DFT results

a collision-limit estimate on CCSD(T)//PBE0-D3(BJ) gives the gas-phase reaction CFCl3 → CFCl2 + Cl (remark: not checked against measurements) an upper bound on log10(k∞/s⁻¹) at 200 °C of -16.2, an upper bound on log10(k∞/s⁻¹) at 300 °C of -10.3 and an upper bound on log10(k∞/s⁻¹) at 400 °C of -6.2.
one-shot HSE06 on r2SCAN+rVV10 orbitals and geometries gives a free-standing (110) film of 8 cation layers cut from monoclinic (P21/c) Hf0.5Zr0.5O2 (Hf and Zr in alternate planes, 1×2 cell, bare) (remark: not checked against measurements; the k-mesh can miss a band edge) an ionization energy of the surface with the higher vacuum level of 6.72 eV, an IE (lower-E<sub>vac</sub> face) of 6.67 eV, an electron affinity of the surface with the higher vacuum level of 1.49 eV, an electron affinity (E<sub>vac</sub> − E<sub>C</sub>), lower-E<sub>vac</sub> surface of 1.44 eV and a calculated band gap (counting any surface states) of 5.2 eV.